First-principles data

Calculations on H2 adsorbed on a full inhibitor layer of aniline (bound by aniline + OH* → C6H6N* + H2O; 3.9 per nm²) on amorphous Ta2O5 with 4.7 OH per nm² (1.27 nm² cell) with r2SCAN+rVV10 (remark: one patch of a glass that a learned potential made; the slab has a lower form) yield a minimum interatomic distance between H of the adsorbed molecule and Ta of the substrate surface of 3.27 Å and a total Bader charge of the adsorbed molecule of 0.00 e.